DFT results

[r2SCAN] Hf3Zn4Al2 (C2/m): closest Zn–Zn contact distance = 2.46 angstrom, Zn–Al nearest-neighbor distance = 2.49 angstrom, Hf–Zn nearest-neighbor distance = 2.89 angstrom
[r2SCAN] BeNpP (P63/mmc, #194): Be–P nearest-neighbor distance = 2.14 angstrom, Np–Be nearest-neighbor distance = 2.99 angstrom
[r2SCAN] GaSrZn11 (C2/m, #12): closest Zn–Zn contact distance = 2.54 angstrom, Zn–Ga nearest-neighbor distance = 2.61 angstrom, Sr–Zn nearest-neighbor distance = 3.20 angstrom
[r2SCAN] Ag2Ca5Pt2 (Cmce, #64): closest Pt–Pt contact distance = 2.76 angstrom, Ca–Pt nearest-neighbor distance = 2.97 angstrom, Ca–Ag nearest-neighbor distance = 3.13 angstrom
[r2SCAN] Ir9RhW2 (P4/mmm, #123): W–Ir nearest-neighbor distance = 2.66 angstrom, closest Ir–Ir contact distance = 2.71 angstrom, Rh–Ir nearest-neighbor distance = 2.73 angstrom
[r2SCAN] Ni6RhZn2 (C2/m, #12): closest Ni–Ni contact distance = 2.44 angstrom, Ni–Zn nearest-neighbor distance = 2.49 angstrom, Ni–Rh nearest-neighbor distance = 2.53 angstrom
[r2SCAN] AuIn2Ti5 (I4/mmm, #139): Ti–Au nearest-neighbor distance = 2.90 angstrom, closest Ti–Ti contact distance = 2.90 angstrom, closest In–In contact distance = 2.91 angstrom
[r2SCAN] OOsPY (P4/nmm, #129): Y–O nearest-neighbor distance = 2.25 angstrom, Os–P nearest-neighbor distance = 2.33 angstrom